Simulation summary

SrHf₄(AsO₄)₆ in R-3 | DFT-r2SCAN | electron density of states mass 0.58 m_e | effective density of conduction states at 300 K 1.1e+19 per cm³ | distance to the next conduction band 0.45 eV | hole mass 28 m_e | hole density of states mass 22 m_e | effective density of valence states at 300 K 2.7e+21 per cm³